Within GGA-PBEsol, Ta3NiO8 (Cm) is found to have a magnetic moment of 0.15 μB/atom. NbMoS4 (R3m) (at 4.5 GPa) was studied in r2SCAN+D3(BJ), where its volume strain εV equals -6.977 %. Within r²SCAN, LaY3Hf4O14 (R-3m) (-0.5% biaxial strain in the (0001) plane) is found to have a calculated direct gap Eg,dir of 4.192 eV. Within r²SCAN, Ba2IrAu (R3m) (-2.4% biaxial strain in the (0001) plane) (remark: doubtful) is found to have a strain energy Es of 14.85 meV atom⁻¹. Within rev-vdW-DF2, Cd2Al2Se3Te2 (P-3m1) is found to have a ΔHf of -0.54 eV/atom. Within LDA, Mn4N (Pm-3m) (-1.5% biaxial strain in the (110) plane) is found to have a magnetic moment of 0.33 μB/atom. In the lab, unstrained Mn4N (Pm-3m) shows a saturation moment per atom of 0.24 μB. Within HSE06, CoCu5 (P2/m) is found to have a calculated bandgap of 0.00 eV. PbCdF4 (P4/mmm) was studied in LDA+U, where its calculated bandgap equals 2.78 eV. Sr2Zn4GeSi3 (P-4m2) (+2% biaxial strain in the (001) plane, other dimensions held) was studied in GGA-PBEsol, where its density of states within about 0.2 eV of the Fermi energy equals 0.221 states/eV per atom, its strain energy Es equals 7.368 meV atom⁻¹ and its average in-plane normal stress (+ tensile, − compressive) equals 2.979 GPa. Within PET-OMat-S (machine-learned potential), Sc4TeSe5 (C2) (+1.2% uniaxial strain along [100]) is found to have an atomic volume of 25.7 Å³ per atom. Within GGA-PBEsol, MgRhCo2C (P4/mmm) is found to have an a of 3.749 Å, a unit cell dimension c of 4.002 Å, a D_calc of 7.588 g/cm^3 and a mean NN distance of 2.055 Å. Within rev-vdW-DF2, Se3Te2 (Cc) is found to have an a of 8.748 Å, a cell length b of 13.71 Å, a unit cell dimension c of 6.474 Å, a D_calc of 4.708 g/cm^3, a mean NN distance of 2.528 Å and a lattice angle β of the conventional cell of 116.6 °. Within r²SCAN, SrTa4O11 (P6_322) (+1% uniaxial strain along [1-100]) is found to have a calculated bandgap of 4.03 eV. Within DD-PBE0, ZnO2 (Pa-3) (+3% uniaxial strain along [110]) is found to have a strong-absorption edge at α = 10 × 10⁴ cm⁻¹ of 5.276 eV, a R at 589 nm of 8.417 %, an index of refraction at 589 nm of 1.817, a k (589 nm) of 0.000, an index of refraction at 193 nm of 1.997 and a k (193 nm) of 0.273. Nb6MoCo (Pmmm) was studied in MACE-MPA-0 (machine-learned potential), where its atomic volume equals 17.0 Å³ per atom. Within LDA, Zn2GaAl (C2/m) (-2.4% biaxial strain in the (001) plane) (remark: doubtful: the k-mesh, or the interpolation on it, may be too coarse) is found to have a density of states within about 0.2 eV of the Fermi energy of 0.277 states/eV per atom and a ⟨vF⟩ of 14.01 10⁵ m/s. Rh3Al4 (R-3m) was studied in MS-PBEl, where its atomic volume equals 14.7 Å³ per atom. Within r²SCAN, SrPbO3 (I4/mcm) is found to have a D_calc of 7.708 g/cm^3, a mean NN distance of 2.246 Å, an a of 5.854 Å, a unit cell dimension c of 8.621 Å and an average distance from the Pb site to its 6 nearest neighbors of 2.155 Å. When SrPbO3 (perovskite, Pnma) is measured, the density is 7.828 g/cm³ (from unit-cell volume). Within mBEEF, Fr2AgBr6 (Fm-3m) is found to have a density of states within about 0.2 eV of the Fermi energy of 0.471 states/eV per atom. Within PET-OMat-S (machine-learned potential), Ti7Cu (I4/mmm) is found to have a G_Hill of 25.35 GPa, a Young's modulus (Voigt–Reuss–Hill average) of 70.32 GPa, a C11 of 117.2 GPa, a C12 of 95.47 GPa, a C13 of 97.13 GPa and a C33 of 119.7 GPa. Cd2Mg8Se3STe6 (Pm) was studied in PET-OMAD-S (machine-learned potential), where its lowest optical-branch frequency at the BZ center (negative for an imaginary mode) equals 23.23 1/cm. Within SevenNet-0 (machine-learned potential), Y3CoInS7 (P6_3) is found to have an atomic volume of 21.2 Å³ per atom. Within DD-r2SCANH, fcc Ar (Fm-3m) (at 4 GPa) is found to have a calculated direct gap Eg,dir of 14.18 eV. As measured, Ar (fcc, Fm-3m) at ambient pressure has a band gap of 14.19 eV. HgAlBr4 (P-1) was studied in r2SCAN+D3(BJ), where its D_calc equals 4.865 g/cm^3, its mean NN distance equals 2.355 Å, its a equals 6.671 Å, its cell length b equals 6.747 Å, its unit cell dimension c equals 9.796 Å and its average distance from the Al site to its 4 nearest neighbors equals 2.312 Å.